DFT results

intermetallic FeCoAl2 in P4/mmm, No. 123; PBEsol+DMFT; maximum PM-phase persistent d-shell moment: 0.485 μ_B; largest instantaneous d-shell magnetic moment: 1.670 μ_B
titanium indium sulfide (Ti3InS6) in P-3m1, No. 164, neutral vacancy on the Ti sublattice (site 2 of 2), calculated in a cell of 30 atoms; PBEsol+DMFT (remark: doubtful: differences from other cells or methods may come from unequal k-meshes, smearings or other settings); maximum PM-phase persistent d-shell moment: 0.108 μ_B; largest instantaneous d-shell magnetic moment: 1.481 μ_B
lanthanum niobium oxide (La5Nb2O12) in C2/m, No. 12; PBEsol+DMFT; maximum PM-phase persistent d-shell moment: 0.226 μ_B; largest instantaneous d-shell magnetic moment: 1.415 μ_B; QP mass enhancement: 1.378
intermetallic Fe2GaAl in Pm-3m, No. 221, neutral Fe antisite on the Ga site (site 2 of 2), calculated in a cell of 32 atoms; PBEsol+DMFT; maximum PM-phase persistent d-shell moment: 2.446 μ_B; largest instantaneous d-shell magnetic moment: 2.705 μ_B
NiBiSe, (001) film, about 9 Å thick, with In for the outermost Bi; PBEsol+DMFT; maximum PM-phase persistent d-shell moment: 0.190 μ_B; largest instantaneous d-shell magnetic moment: 1.006 μ_B; QP mass enhancement: 1.333
rubidium chromium chloride (RbCrCl3) in C2/c, No. 15; PBEsol+DMFT (remark: not the ground state); maximum PM-phase persistent d-shell moment: 3.949 μ_B; largest instantaneous d-shell magnetic moment: 4.000 μ_B
stannite-type HgCu2SiTe4, Ru-for-Si substitution, site fraction 1/5; PBEsol+DMFT; maximum PM-phase persistent d-shell moment: 0.038 μ_B; largest instantaneous d-shell magnetic moment: 1.406 μ_B
CrP (chromium(III) phosphide) in P-6m2, No. 187, S-for-P substitution, x_S = 12.5%; PBEsol+DMFT; maximum PM-phase persistent d-shell moment: 0.180 μ_B; largest instantaneous d-shell magnetic moment: 1.888 μ_B
VNbCSn in P-3m1, No. 164; PBEsol+DMFT; maximum PM-phase persistent d-shell moment: 0.208 μ_B; largest instantaneous d-shell magnetic moment: 1.817 μ_B
hafnium molybdenum oxide (HfMoO4) in I41/amd, No. 141, neutral Mo antisite on the Hf site, calculated in a cell of 24 atoms; PBEsol+DMFT; maximum PM-phase persistent d-shell moment: 1.892 μ_B; largest instantaneous d-shell magnetic moment: 2.212 μ_B
TaFeGe in Pnma; PBEsol+DMFT; maximum PM-phase persistent d-shell moment: 0.351 μ_B; largest instantaneous d-shell magnetic moment: 1.758 μ_B; QP mass enhancement: 1.352
zirconium rhodium arsenide (ZrRhAs) in F-43m, No. 216, (110) slab, d_slab = 4.3 Å; PBEsol+DMFT; maximum PM-phase persistent d-shell moment: 0.024 μ_B; largest instantaneous d-shell magnetic moment: 1.199 μ_B
manganese rhodium aluminum silicide (Mn4Rh8AlSi3) in Pm-3m, No. 221; PBEsol+DMFT; maximum PM-phase persistent d-shell moment: 3.869 μ_B; largest instantaneous d-shell magnetic moment: 3.981 μ_B
yttrium iron germanide (YFe2Ge2) in I4/mmm, No. 139, As-for-Ge substitution, x_As = 25%; PBEsol+DMFT; maximum PM-phase persistent d-shell moment: 0.394 μ_B; largest instantaneous d-shell magnetic moment: 1.765 μ_B
manganese chromium gallium sulfide (Mn2Cr3GaS8) in R-3m, No. 166; PBEsol+DMFT; maximum PM-phase persistent d-shell moment: 4.708 μ_B; largest instantaneous d-shell magnetic moment: 4.741 μ_B
MAX-phase GaTi2C, Cu-for-Ti substitution, site fraction 1/16; PBEsol+DMFT; maximum PM-phase persistent d-shell moment: 0.103 μ_B; largest instantaneous d-shell magnetic moment: 1.550 μ_B
NiWO4 (nickel tungsten oxide) in P2/c, No. 13, (010) slab, d_slab = 11.2 Å; PBEsol+DMFT (remark: not the ground state); maximum PM-phase persistent d-shell moment: 1.882 μ_B; largest instantaneous d-shell magnetic moment: 1.918 μ_B
(110) C49 titanium disilicide surface, d_slab = 6.8 Å; PBEsol+DMFT; maximum PM-phase persistent d-shell moment: 0.251 μ_B; largest instantaneous d-shell magnetic moment: 1.669 μ_B; QP mass enhancement: 1.172
Li2Cu2TeO6 in C2/m; PBEsol+DMFT; maximum PM-phase persistent d-shell moment: 0.872 μ_B; largest instantaneous d-shell magnetic moment: 0.945 μ_B
iron boride (Fe3B4) in Immm, No. 71; PBEsol+DMFT; maximum PM-phase persistent d-shell moment: 0.911 μ_B; largest instantaneous d-shell magnetic moment: 1.878 μ_B
(110) intermetallic Mn2CoZn surface in F-43m, No. 216, d_slab = 6.0 Å; PBEsol+DMFT; maximum PM-phase persistent d-shell moment: 3.557 μ_B; largest instantaneous d-shell magnetic moment: 3.682 μ_B
CaCuO2 in Cmcm, neutral Cu vacancy, 32-atom cell; PBEsol+DMFT; maximum PM-phase persistent d-shell moment: 0.468 μ_B; largest instantaneous d-shell magnetic moment: 0.892 μ_B
inverse Heusler GaCoMn2, Re-for-Mn substitution (next to 4 Co and 4 Mn), site fraction 1/16; PBEsol+DMFT; maximum PM-phase persistent d-shell moment: 2.675 μ_B; largest instantaneous d-shell magnetic moment: 3.042 μ_B
Co4Ni in I4/m, (110) surface, 3.9 Å film; PBEsol+DMFT; maximum PM-phase persistent d-shell moment: 1.538 μ_B; largest instantaneous d-shell magnetic moment: 1.856 μ_B; QP mass enhancement: 3.809